Calculated properties

formula, system, theory, remark, "Ea(from adsorbed state, 250 °C) in the Arrhenius rate law [eV]", decadic logarithm of the rate coefficient in s⁻¹ for reaction out of the adsorbed state at 250 °C, "log10 of forward reaction events per site per second at 250 °C, disregarding the reverse reaction"
dried a-SiO2 substrate with strained Si exposed at the surface and free OH at 1.4 groups/nm², "reaction B2H6 → B2H5* + H* (in which further bonds part too, opening one of the surface's Si-O bonds), 1.45 nm² surface unit cell, gas-phase pressure of 10 Pa", transition-state theory on ωB97M-V//r²SCAN+rVV10, r2SCAN+rVV10 missed its lab check on sticking probabilities; one patch of a glass that a learned potential made; the slab has a lower form, 0.69, 4.5, -2.3